First-principles data

(100) RbNaS surface [P4/nmm, #129], 4.7 Å thick film / r²SCAN / specific surface energy: 0.32 J/m^2
KIrS₂ [R3̄m, #166], neutral v_K, 28-atom cell, μ_i = μ_i(pure element) / r²SCAN / E_form: 2.01 eV
alpha-Ga₄GeO₈, S_O (next to 1 Ga and 2 Ge), substituted fraction x = 1/24 / r²SCAN+rVV10 / calculated largest spacing between adjacent energy levels near the Fermi level: 2.864 eV / calculated electronic gap between occupied and empty levels: 2.864 eV
Sc3Cu2Ga9 [Immm], neutral Cu interstitial, 42-atom cell, from the pure elements / LDA (remark: doubtful: it includes the strain energy of another functional's geometry) / E_form: 0.74 eV
(100) BaCuSF surface [P4/nmm, #129], 16.1 Å thick film / N12-SX / electron affinity χ: 1.34 eV
ε-InSe [P6̄m2, #187], 2D sheet, layer number N = 1 / HSE06@PBE / ionization potential (IP): 6.38 eV
(112̄0) ScAgSn surface [P6̄m2, #187], 11.7 Å thick film / PBEsol / work function: 4.26 eV
Zr3Pt2AuAl3 [P31m], Fe substituting for Pt, 1 in 6 / optB88-vdW / density of electronic states g(E) within roughly 0.4 eV on either side of the Fermi level: 0.500 states/eV per atom
Sc₆ZrS₈ [Fm3̄m, #225], neutral v_Sc, 30-atom cell, μ_i = μ_i(pure element) / PBEsol / E_form: 2.14 eV
BaRu₂Sb₂ [Fmmm, #69] / r²SCAN / unit-cell parameter a: 6.316 Å / unit-cell edge length b: 6.317 Å / cell length c: 12.34 Å / theoretical density: 7.864 g/cm³ / average nearest-neighbour interatomic distance: 2.791 Å / average distance from Ba to its 16 nearest neighbors: 3.720 Å
Na₂CaP₂O₇ [P1̄, #2], neutral v_Na (6-fold site), 48-atom cell, μ_i = μ_i(pure element) / PBEsol / E_form: 4.93 eV
Li₄CdP₂ [R3̄m, #166], neutral v_Li (6-fold site), simulation box of 28 atoms / WC (remark: doubtful) / cell spin magnetic moment: 0.257 μ_B / largest local spin magnetic moment μ_spin: 0.025 μ_B
In2MnZr2S6 [C2/m], neutral Cu interstitial, 33-atom cell, from the pure elements / LDA (remark: not the ground state; doubtful: it includes the strain energy of another functional's geometry) / E_form: 0.72 eV
Rb2TeSe2 [Cmc21] / r²SCAN / Debye temperature from elastic wave velocities: 152.2 K
Hf2ZrRu3Co3Al3 [Imm2] / HISS / calculated band gap: 0.90 eV
Pd₅Al₃ [P6₃/mcm, #193], neutral v_Pd (8-fold site), simulation box of 32 atoms / r²SCAN / mean radial displacement of the defect's first coordination shell (positive outward): -0.091 Å / largest host-atom relaxation distance: 0.128 Å
Li2O [Pnma], Au substituting for Li (4-fold site), 1 in 32 / LDA (remark: doubtful: it includes the strain energy of another functional's geometry) / substitutional energy: 4.46 eV
Sc₃Pd₇ [P1̄, #2] / PBEsol / density of electronic states g(E) within roughly 0.4 eV on either side of the Fermi level: 0.340 states/eV per atom
MgPbSnSe₃ [P3m1, #156] / LDA (remark: doubtful: it includes the strain energy of another functional's geometry) / formation energy per atom: -0.75 eV per atom
(112̄0) KZrTe₂ surface [R3m, #160], 8.1 Å thick film / r²SCAN+SOC / work function: 3.33 eV
Pd [Fm3̄m, #225], As_Pd, substituted fraction x = 1/27 / PBEsol / density of electronic states g(E) within roughly 0.4 eV on either side of the Fermi level: 1.516 states/eV per atom
LuSBr [Pmmn, #59], Se_S, substituted fraction x = 1/8 / r²SCAN+rVV10 / substitutional energy: 0.61 eV
La₂Co₃RuGe₄ [P4̄m2, #115], neutral v_Co (site 2 of 3), simulation box of 30 atoms / optPBE-vdW / density of electronic states g(E) within roughly 0.4 eV on either side of the Fermi level: 0.685 states/eV per atom / DOS spin polarization near E_F: 5.87 % / largest local spin magnetic moment μ_spin: 0.496 μ_B
Ni₄AuAl₃ [P4/mmm, #123], Pb_Al (site 1 of 3), substituted fraction x = 1/12 / r²SCAN+SOC / density of electronic states g(E) within roughly 0.4 eV on either side of the Fermi level: 0.479 states/eV per atom
(110) MnFePtNi₃ surface [P4mm, #99], 3.7 Å thick film / PBEsol / calculated band gap: 0.00 eV
MgRuO₄ [P2/c, #13] / PBEsol / frequency of the lowest Γ-point optical mode (negative values denote imaginary frequencies): 132.5 cm^-1
(100) ZrMo₄ surface [I4/m, #87], 10.7 Å thick film / SG4 / density of electronic states g(E) within roughly 0.2 eV on either side of the Fermi level: 0.898 states/eV per atom
ZrMoO5 [C2/c] / r²SCAN / unit-cell parameter a: 8.260 Å / unit-cell edge length b: 8.181 Å / cell length c: 7.812 Å
Ca₂GeO₄ [Fddd, #70] / r²SCAN / bulk modulus B_0: 101 GPa
Sr₄Ca₃Au₂ [C2/m, #12] / r²SCAN / closest atom–atom distance: 2.998 Å
(110) Sr₂Ir surface [Fm3̄m, #225], 12.6 Å thick film / v2-sregTM / density of electronic states g(E) within roughly 0.2 eV on either side of the Fermi level: 0.958 states/eV per atom
SrY₃Pd₄ [Cm, #8] / PBEsol (remark: doubtful: it relaxed to a cell whose proportions differ from the given one's by over 8%) / calculated band gap: 0.00 eV